Calculated properties

hybrid DFT (HSE06) gives diffusion of the pair of substitutional As and a vacancy on Si sites along the Σ3 (111)[1-10] symmetric tilt grain boundary in diamond-cubic Si (q = 0 e) (remark: not checked against measurements) a defect formation energy difference ΔE_f (segregated minus in bulk Si, negative if bound) of -0.02 eV.